{"compound": "cubic perovskite CaRbF3", "method": "r²SCAN+rVV10", "modulus of rigidity [GPa]": 31, "Young's modulus E [GPa]": 78, "experiment": "shear modulus = 27.28 GPa (cubic perovskite, 298 K, Hill average of measured single-crystal elastic constants, ultrasonic pulse)"}